1. pristine Mo(110), reaction MoO2Cl2 → MoO2Cl2* (between the inhibitors) at a full inhibitor layer of butylamine (bound by BuNH2 → C4H10N* + ½ H2; 5.9 per nm²), 1.54 nm² cell: r2SCAN+rVV10 (remark: not checked against measurements; the inhibitors move aside, over an unknown barrier) reaction energy to the adsorbed products, relative to the separated reactants -2.95 eV
2. reaction Ti(NH3)CpCl2* → Ti(HCl)(NH2)CpCl* on N/Ti-terminated TiN(100): rev-vdW-DF2 (remark: this method puts whole depositions too far uphill; close to its periodic image, so may depend on the cell's size) reaction energy for separately adsorbed reactants and products 1.40 eV
3. amorphous SiO2 with 4.1×10¹⁴ OH/cm², reaction [C5H9O2]* + Mo(CO)6 → [C5H9O2]Mo(CO)5* + CO at a full inhibitor layer of pivalic acid (bound by tBuCOOH + OH* → C5H9O2* + H2O; 2.8 per nm²), less one molecule per cell,, 1.45 nm² cell: optB88-vdW//r2SCAN+rVV10 (remark: not checked against measurements; one patch of a glass that a learned potential made; the separated products may be too high; the slab has a lower form) ΔE_rxn (separated reactants → separated products) 0.19 eV
4. surface reaction Ir(CH2CHCH2)(CO)3_ads → Ir(CO)3_ads + CH2CHCH2_ads over Ir(111): optB88-vdW//rev-vdW-DF2 (remark: this method puts whole depositions too far uphill; a bond is so stretched that an adsorbate may be little more than its pieces; a ligand is bound by another atom than usual) reaction energy for separately adsorbed reactants and products -0.51 eV
5. bare Ru(0001), reaction Hf(OtBu)4 → Hf(OtBu)3* + OtBu* (Hf(OtBu)4 = tetrakis(tert-butoxo)hafnium) at a full inhibitor layer of (dimethylamino)trimethylsilane (bound by SiMe3(NMe2) → SiC5H14N* + ½ H2; 1.9 per nm²), less one molecule per cell,, 1.57 nm² cell: rev-vdW-DF2//r2SCAN+rVV10 (remark: not checked against measurements) reaction energy to the adsorbed products, relative to the separated reactants 0.20 eV
6. amorphous HfO2 with 6.7×10¹⁴ OH/cm², reaction TiCl4 → TiCl3* + Cl*, 1.19 nm² cell: HSE06-D3(BJ)//r2SCAN+rVV10 (remark: not checked against measurements; one patch of a glass that a learned potential made; other bonds change too) reaction energy to the adsorbed products, relative to the separated reactants -2.06 eV
7. the reaction Rh(CH3)(PF3)2* + H* → Rh(PF3)2* + CH4* on Rh(111): RPBE//rev-vdW-DF2 (remark: this method puts whole depositions too far uphill) reaction energy for separately adsorbed reactants and products -0.56 eV
8. the reaction CHOH* → COH* + H* on N-terminated ε-TaN(10-11): r2SCAN+rVV10//rev-vdW-DF2 (remark: not checked against measurements) reaction energy for separately adsorbed reactants and products -0.46 eV
9. glassy AlN, reaction Al-N + HBr → Al-Br + H-N of one molecule with one Al-N bond, mean over 3 typical bonds: r2SCAN+rVV10 (remark: this method missed its lab check on reaction energies; a learned potential made the glass; the search is unsure in glasses with a metal; at some sites the attacked bond doesn't fully break; at some sites it includes a lasting rearrangement of the glass) Δ_rE relative to the infinitely separated molecule and glass, negative if exoergic 3.51 eV
10. bare C54-TiSi2(001), reaction HfCl4 → HfCl3* + Cl* at a full inhibitor layer of trimethoxy(propyl)silane (bound by Si(nPr)(OMe)3 → SiC5H13O2* + CH3O*; 1.3 per nm²), 1.57 nm² cell: rev-vdW-DF2//r2SCAN+rVV10 (remark: not checked against measurements; the inhibitors move aside, over an unknown barrier; the slab has a lower form) reaction energy to the adsorbed products, relative to the separated reactants -2.79 eV
11. amorphous Al2O3 with 7.2 OH per nm², reaction O-H* + HfCp(OMe)3 → O-Hf(OMe)3* + CpH (HfCp(OMe)3 = (cyclopentadienyl)trimethoxohafnium), 1.11 nm² cell: HSE06-D3(BJ)//r2SCAN+rVV10 (remark: not checked against measurements; one patch of a glass that a learned potential made; other bonds change too; the slab has a lower form) reaction energy to the adsorbed products, relative to the separated reactants -2.94 eV, ΔE_rxn (separated reactants → separated products) -2.19 eV, product desorption energy 0.75 eV
12. (001)-(2×1) surface of Si, clean away from the reaction site, reaction PHC(CH3)3* → PH* + H* + CH2C(CH3)2(g) (β-hydride elimination; the group's β H atom goes to a surface Si atom that is three or more bonds from its site) at the two atoms of one dimer (Si-PHC(CH3)3 and Si-H), 2.36 nm² cell: r2SCAN+rVV10 (remark: not checked against measurements; the surface rearranged as it relaxed) reaction energy ΔE_r to the isolated products 0.74 eV, ΔE_r to the adsorbed product state, prior to desorption 0.36 eV, E_des of the gaseous product 0.38 eV
13. amorphous Si3N4 with 4.3 NH2 and 4.3 NH per nm², reaction PhCOOH → C7H5O2* + H* (by O-H scission, opening one of the surface's Si-N bonds; PhCOOH = benzoic acid), 1.16 nm² cell: optB88-vdW//r2SCAN+rVV10 (remark: not checked against measurements; its edge-sharing tetrahedra may be unusually reactive; one patch of a glass that a learned potential made; the slab has a lower form) reaction energy to the adsorbed products, relative to the separated reactants -1.47 eV
14. HN(CH3)2* → N(CH3)2* + H* on the Si-terminated TaSi2(10-12) surface: RPBE//rev-vdW-DF2 (remark: not checked against measurements) reaction energy for separately adsorbed reactants and products -0.09 eV
15. the reaction H2O* → OH* + H* on Ni/Si-terminated NiSi(111): r2SCAN+rVV10//rev-vdW-DF2 (remark: not checked against measurements) reaction energy for separately adsorbed reactants and products -1.52 eV
16. surface reaction CH3N* → CH3* + N* on the Si-terminated MnP-type RhSi(011) surface (axes b < a < c): r2SCAN+rVV10//rev-vdW-DF2 (remark: not checked against measurements) reaction energy for separately adsorbed reactants and products -0.07 eV
17. CH3C(C)CH2* dissociation to CH3C(C)CH* + H* at the (110) surface of tungsten: r2SCAN+rVV10//rev-vdW-DF2 (remark: not checked against measurements) reaction energy for separately adsorbed reactants and products -0.77 eV